Computed values

The 193Ir Mössbauer spectrum of NiIr5 (space group Pmmn) was studied in r²SCAN, where its mean isomer shift against Ir metal equals 0.25 mm/s.

Within r²SCAN, Zn₉Au₂La₃ (space group Immm) is found to have an energy of formation of -0.44 eV per atom.

Within r²SCAN, Ag₂RhLa₅ (space group Pnma) is found to have a field gradient Vzz (Rh) of -11.0 ×10²¹ V/m², a field gradient's asymmetry (Rh) of 0.49, a field gradient Vzz (Ag) of 3.79 ×10²¹ V/m² and a field gradient's asymmetry (Ag) of 0.80.

SnPd₃Sc₄ (space group R3̄m) was studied in r²SCAN, where its absorption of a small sphere in water (400 to 700 nm) equals 23 μm²/μm³ and its absorption of a small sphere in water (700 to 1350 nm) equals 7.8 μm²/μm³.

Mg16RhAl12 (space group R3m) was studied in r²SCAN, where its plasma frequency equals 3.50 eV, its rms Fermi velocity equals 5.15 ×10⁵ m/s, its resistivity times mean free path equals 22.6 ×10⁻¹⁶ Ω m², its lowest plasma frequency equals 3.38 eV, its highest plasma frequency equals 3.55 eV and its resistivity times mean free path along best axis equals 22.5 ×10⁻¹⁶ Ω m².

Within r²SCAN, MgBi₃Ba₄O₁₂ (space group Im3̄m) is found to have a plasma frequency of 2.35 eV, a rms Fermi velocity of 6.46 ×10⁵ m/s and a resistivity times mean free path of 57.5 ×10⁻¹⁶ Ω m².

Ir₂Mo (space group Pnma) was studied in r²SCAN, where its bulk modulus equals 350 GPa.

Bi₂Ag₂Ba (space group P2₁/m) was studied in r²SCAN+rVV10, where its mean Bader charge (Ba) equals 1.31 e, its mean Bader charge (Ag) equals -0.28 e and its mean Bader charge (Bi) equals -0.38 e.